DFT results

monoclinic As2Se3 [C2/m, no. 12], Sr-on-As substitution, 4i Wyckoff site, 3 Se neighbours, mean distance 2.47 Å | HSE06 | shortest Sr–Se bond length, q = +1: 3.06 Å | Sr dopant offset from the lattice site at q = +1: 1.06 Å | shortest Sr–Se bond length, q = -1: 3.02 Å | Sr dopant offset from the lattice site at q = -1: 0.73 Å